First-principles data

With r2SCAN+D4, we obtain for C$_2$H$_6$O$_2$Se (C2/c) a magnetic moment per atom of 0.00 μB/atom.
With r2SCAN+U, we obtain for Fe$_2$Ba$_3$O$_7$ (Ccce) a magnetic moment per atom of 0.67 μB/atom.
Calculations on Mn$_2$Cs$_3$Cl$_9$ (Cm) with r2SCAN+U+rVV10 yield a magnetic moment per atom of 0.00 μB/atom.
With r2SCAN, we obtain for Mo$_2$RbO$_6$ (Cmmm) a magnetic moment per atom of 0.00 μB/atom.
Calculations on RuFeP$_4$ (P2/m) with r2SCAN yield a magnetic moment per atom of 0.00 μB/atom.
With r2SCAN, we obtain for CdCu$_2$Se$_6$ (P2$_1$/c) a magnetic moment per atom of 0.00 μB/atom.
Calculations on InPt$_2$ScLu (Imm2) with r2SCAN yield a magnetic moment per atom of 0.00 μB/atom.
Calculations on Mo$_3$Se$_4$S$_2$ (Cmcm) with r2SCAN yield a magnetic moment per atom of 0.00 μB/atom.
Calculations on FeCo3AlSi (P3m1) with r2SCAN yield a magnetic moment per atom of 1.00 μB/atom.
With r2SCAN, we obtain for FeSi$_2$ (Cmcm) a magnetic moment per atom of 0.00 μB/atom.
Calculations on VCu$_2$CsSe$_4$ (Ama2) with PBEsol yield a magnetic moment per atom of 0.00 μB/atom.
Calculations on CuBS2 (P-4m2) with PBE yield a magnetic moment per atom of 0.00 μB/atom.
Calculations on IrTeCl (P-3m1) with r2SCAN+D4 yield a magnetic moment per atom of 0.00 μB/atom.
Calculations on K4ZnBi2 (R-3m) with PBE yield a magnetic moment per atom of 0.00 μB/atom.
Calculations on Cs2HgPb (Cmcm) with PBE yield a magnetic moment per atom of 0.00 μB/atom.
Calculations on Bi$_2$In$_2$Ca (P6$_3$/mmc) with PBE yield a magnetic moment per atom of 0.00 μB/atom.
With r2SCAN, we obtain for SnInCo$_3$Ge (Cmmm) a magnetic moment per atom of 0.00 μB/atom.
With r2SCAN+rVV10, we obtain for Au$_2$NaRbO$_4$ (Cmmm) a magnetic moment per atom of 0.00 μB/atom.
Calculations on AlNiNb (Cmcm) with r2SCAN+rVV10 (remark: the magnetic order is undecided) yield a magnetic moment per atom of 0.27 μB/atom.
With r2SCAN+D4, we obtain for H$_3$OCl (R3m) a magnetic moment per atom of 0.00 μB/atom.
Calculations on GeWO$_3$ (C2/m) with r2SCAN+rVV10 yield a magnetic moment per atom of 0.00 μB/atom.
With r2SCAN, we obtain for Th2Pt2In (P4/mbm) a magnetic moment per atom of 0.00 μB/atom.
With r2SCAN, we obtain for PbGeTeO$_6$ (P312) a magnetic moment per atom of 0.00 μB/atom.
Calculations on LaMn2CAs (Cmcm) with r2SCAN yield a magnetic moment per atom of 0.00 μB/atom.